{"compound": "In0.25Al0.125Ga0.625N/GaN on In0.25Al0.125Ga0.625N(0001)", "method": "HSE06 with spin–orbit coupling", "computed energy gap of the first layer [eV]": 2.44}
{"compound": "GaN/In0.3125Al0.4375Ga0.25N heterojunction on a (0001) ZnO substrate", "method": "HSE06 with spin–orbit coupling", "computed energy gap of the first layer [eV]": 3.04}